Calculated properties

According to MS-PBEl, a neutral Sn vacancy (site 3 of 3) in Sn3Si4 [C2/m] (42-atom cell) has a density of states N(E) averaged over approximately EF ± 0.4 eV of 0.141 states/eV per atom.
According to PBEsol, Ti_Sr in orthorhombic Cu₂SrO₃ [Cmmm, orthorhombic] (site fraction 1/6) has a density of states N(E) averaged over approximately EF ± 0.4 eV of 0.362 states/eV per atom, a spin polarization near the Fermi level of -0.05 %, a net spin magnetic moment per cell of 0.166 μ_B and a maximum spin magnetic moment on a single atom of 0.137 μ_B.
According to r²SCAN+D3(BJ), monoclinic ZnAgAu₆Sr₂ [C2/m, monoclinic] has a density of states N(E) averaged over approximately EF ± 0.4 eV of 0.342 states/eV per atom.
At the LDA level, tetragonal Ni₂CaBaSi₂ [P4mm, tetragonal] shows a density of states N(E) averaged over approximately EF ± 0.4 eV of 0.714 states/eV per atom.
According to LDA, W_V (9-fold site) in orthorhombic V₄MgO₁₀ [Amm2, orthorhombic] (site fraction 1/12) has a density of states N(E) averaged over approximately EF ± 0.4 eV of 0.254 states/eV per atom, a spin polarization near the Fermi level of 62.57 %, a net spin magnetic moment per cell of 6.972 μ_B and a maximum spin magnetic moment on a single atom of 0.911 μ_B.
According to SG4, tetragonal Pd₃RhCa₄ [P4/mmm, tetragonal] has a density of states N(E) averaged over approximately EF ± 0.4 eV of 0.402 states/eV per atom.
At the PBEsol level, orthorhombic PtNi₅Fe [Imm2, orthorhombic] shows a density of states N(E) averaged over approximately EF ± 0.4 eV of 1.294 states/eV per atom, a spin polarization near the Fermi level of -51.88 %, a maximum spin magnetic moment on a single atom of 2.721 μ_B and a mixing energy relative to FeNi₆ and FePt₆ in the Immm structure of -5.714 meV per atom.
At the HSE06 level, Pd_Co (site 2 of 2) in tetragonal Ni₁₅PtCo₄ [P4/mmm, tetragonal] (x_Pd = 25%) (remark: doubtful: the cell isn't fully relaxed) shows a density of states N(E) averaged over approximately EF ± 0.4 eV of 0.412 states/eV per atom, a spin polarization near the Fermi level of -43.75 %, a net spin magnetic moment per cell of 19.64 μ_B and a maximum spin magnetic moment on a single atom of 2.220 μ_B.
According to HSE06, Ti2Pt9Ge [P4/mmm] has a density of states N(E) averaged over approximately EF ± 0.4 eV of 0.263 states/eV per atom.
According to HSE06, Au substituting for Ti in L12 TiPt3 [Pm-3m] (1 in 8) (remark: doubtful) has a density of states N(E) averaged over approximately EF ± 0.4 eV of 0.333 states/eV per atom.
According to r²SCAN-L, triclinic In₇N₆As [P1, triclinic] has a density of states N(E) averaged over approximately EF ± 0.4 eV of 0.057 states/eV per atom.
At the HSE06 level, Sn_V in tetragonal RuVTa₆ [I4/mmm, tetragonal] (site fraction 1/4) shows a density of states N(E) averaged over approximately EF ± 0.4 eV of 0.684 states/eV per atom.
At the HISS level, neutral Cᵢ in tetragonal Pd₄MgBa₂Sb₃ [P-4m2, tetragonal] (periodic cell with 30 atoms) shows a density of states N(E) averaged over approximately EF ± 0.4 eV of 0.275 states/eV per atom.
At the HSE06 level, neutral Nᵢ in cubic CoMg [Fd-3m, cubic] (periodic cell with 24 atoms) shows a density of states N(E) averaged over approximately EF ± 0.4 eV of 0.276 states/eV per atom, a spin polarization near the Fermi level of -8.45 % and a maximum spin magnetic moment on a single atom of 2.158 μ_B.
At the r2SCAN level, neutral Fe_Co in cubic GaCoFeTi [F-43m, cubic] (periodic cell with 32 atoms) shows a density of states N(E) averaged over approximately EF ± 0.4 eV of 0.388 states/eV per atom.
According to r2SCAN, cubic CuPdLaCa [F-43m, cubic] has a density of states N(E) averaged over approximately EF ± 0.4 eV of 0.614 states/eV per atom.